Simulation summary

Task: estimate the DFT (PBEsol) result for Ce2Fe3CoP4 in C222 (remark: doubtful: the cell and its end members may not have kept one structure).
Answer: alloy formation enthalpy from the I4/mmm parent compounds CeFe₂P₂ and CeCo₂P₂ 6.282 meV atom⁻¹